Computed values

transition-state theory on HSE06-D3(BJ)//r2SCAN+rVV10 predicts that Mo(CO)6 adsorbed on a full inhibitor layer of (dimethylamino)trimethylsilane (bound by SiMe3(NMe2) + H* → SiC3H9* + C2H7N; 2.7 per nm²), less one molecule per cell, on amorphous Al2O3 with 7.2×10¹⁴ OH/cm² (1.11 nm² slab cell, gas phase at 10 Pa) (remark: not checked against measurements; one patch of a glass that a learned potential made; the slab has a lower form; with estimated vibrations) has a log10 of the fractional coverage of physisorbed or chemisorbed intact molecules in equilibrium with the gas at 250 °C, not counting reactions of -6.2.